DFT results

According to PBEsol, Si: silicon with 1 C, 1 O and 1 H added, in charge state −1, structure 56c42f has a total energy change from the initial state of -1.83 eV.
At the PBEsol level, GaSb: GaSb with 2 Si added, and 1 Ga and 2 Sb removed, in charge state −2, structure 3c06ac shows a total energy change from the initial state of -0.36 eV.
According to DFT (r2SCAN), HfO2: polar orthorhombic HfO2 with 1 La and 2 O added, and 1 Hf removed, in charge state −1, structure 03c1c4 has a total energy change from the initial state of -0.35 eV.
At the PBEsol level, InP: InP with 1 Be, 1 Mg and 2 H added, and 2 In removed, structure b021b9 shows a total energy change from the initial state of 0.20 eV.
At the PBEsol level, GaN: the GaN(10−10) surface with 1 B and 2 O added, and 1 N removed, structure 04ff52 shows a total energy change from the initial state of -4.56 eV.
At the PBEsol level, BN: monolayer hexagonal BN with 3 Si added, structure 85a205 shows a total energy change from the initial state of -0.87 eV.
According to DFT (r2SCAN), AlN: AlN with 2 Ge added, and 2 Al and 1 N removed, in charge state +1, structure 4d89af has a total energy change from the initial state of -1.45 eV.
According to PBEsol, MoSe2: monolayer MoSe2 with 1 C, 1 O and 1 H added, and 1 Se removed, structure 3e0b6e has a total energy change from the initial state of 0.67 eV.
At the PBEsol level, Cu: the Cu(111) surface with 1 O and 1 Si added, structure 328ac6 shows a total energy change from the initial state of -0.02 eV.
According to PBEsol, TiN: the TiN(001) surface with 1 Hf, 1 N and 2 H added, structure 93dc1a has a total energy change from the initial state of -4.98 eV.
At the PBEsol level, In2O3: In2O3 with 2 Ga, 1 O and 1 Si added, and 3 In removed, in charge state −1, structure e041eb shows a total energy change from the initial state of -0.46 eV.
According to DFT (r2SCAN), SiO2: α-quartz with 2 N and 1 O added, structure a26502 has a total energy change from the initial state of -1.72 eV.
According to DFT (r2SCAN), WSe2: monolayer WSe2 with 2 Nb added, and 1 Se and 2 W removed, structure 0049d6 has a total energy change from the initial state of -0.30 eV.
At the PBEsol level, SiC: 4H-SiC with 1 B and 1 N added, and 1 C removed, structure 94beb5 shows a total energy change from the initial state of -1.70 eV.
According to DFT (r2SCAN), Ge: germanium with 2 O added and 1 Ge removed, in charge state −2, structure 96fbc1 has a total energy change from the initial state of -0.85 eV.
At the DFT (r2SCAN) level, MgO: MgO with 2 B, 1 C and 2 O added, and 2 Mg removed, structure d3b9c0 shows a total energy change from the initial state of -12.41 eV.
According to DFT (r2SCAN), Ru: the Ru(0001) surface with 1 F and 2 H added, structure c3e114 has a total energy change from the initial state of -3.56 eV.